ZrVS2 [P63/mmc]
functional: r²SCAN
theoretical band gap: 0.00 eV

WRe [Pm-3m]
functional: GGA-PBE
net moment: 0.00 μB/atom

CsZnSb [P63/mmc], element: Cs
functional: PBEsol, harmonic
lowest optical phonon at Γ (negative if imaginary) by PBEsol: 35 cm⁻¹
highest phonon at Γ without the LO shift by PBEsol: 200 cm⁻¹
lowest phonon among the waves that double the cell (negative if imaginary) by PBEsol: 21 cm⁻¹
most imaginary phonon (negative, or 0 if there is none) by PBEsol: 0 cm⁻¹
top of the phonon spectrum by PBEsol: 213 cm⁻¹
mean phonon frequency by PBEsol: 94 cm⁻¹

2H-MoSeS [P63mc]
functional: r2SCAN+D4
energy of formation: -0.87 eV/atom

Li2MnOSe [Pmma]
functional: r²SCAN
theoretical least direct gap: 1.40 eV

Tl6GeO4(AsO4) [P3]
functional: r²SCAN
energy of formation: -1.13 eV/atom

K2Mn3V8O17 [C2]
functional: r2SCAN+U
energy of formation: -2.35 eV/atom

BiCuSCl2 [Cmcm]
functional: r2SCAN+rVV10
density: 5.84 g/cm³
energy above competing phases: 21 meV/atom
cohesive energy: 3.26 eV/atom

URhB4 [Pbam]
functional: r²SCAN
energy of formation: -0.55 eV/atom

Mn4Co3GaC [I4mm]
functional: r²SCAN
energy of formation: -0.12 eV/atom

NaBF4 [Pmn21]
functional: HSE
theoretical least direct gap: 10.25 eV
density: 2.40 g/cm³
energy above competing phases: -188 meV/atom
experiment: NaBF4 (phase not stated): density 2.47 g/cm³ (298 K, orthorhombic crystals)

Re6Co6As [R-3m]
functional: r²SCAN
largest atomic moment: 1.41 μB
magnetisation: 0.59 T
size of the spin polarisation at Fermi level: 17 %
lead of parallel spins over the best other order: 3.3 meV per magnetic atom

Ca2Y2Sb2O [I4/mmm]
functional: r2SCAN+rVV10
theoretical band gap: 0.00 eV

TaCo2IrH [Pmma]
functional: r²SCAN
energy of formation: -0.21 eV/atom

Mn5S6 [C2/m]
functional: r²SCAN
density: 3.97 g/cm³
cohesive energy: 4.08 eV/atom
states at Fermi level: 0.324 per eV per atom

PbHfF6 [Fm-3m]
functional: r²SCAN
energy of formation: -3.48 eV/atom